Simulation summary

According to r2SCAN meta-GGA, B on Si's site next to interstitial K in α-quartz SiO2 (P3221) (charge 0, C1 symmetry, atom: the defect's B, with 4 O as neighbours) (remark: the structure may be metastable in r2SCAN) has an on-site force constant (stiffest axis, with all other atoms held) of 37.4 eV/Å², an on-site force constant (middle axis, with all other atoms held) of 27.8 eV/Å² and an on-site force constant (softest axis, with all other atoms held) of 21.0 eV/Å².
At the r2SCAN meta-GGA level, N on O's site next to Ta on Hf's site in monoclinic HfO2 (P21/c) (charge 0, at a 4-fold site of O, C1 symmetry, atom: the defect's N, with 1 Ta, 3 Hf and 4 O as neighbours) shows an on-site force constant (stiffest axis, with all other atoms held) of 26.4 eV/Å², an on-site force constant (middle axis, with all other atoms held) of 16.0 eV/Å² and an on-site force constant (softest axis, with all other atoms held) of 13.3 eV/Å².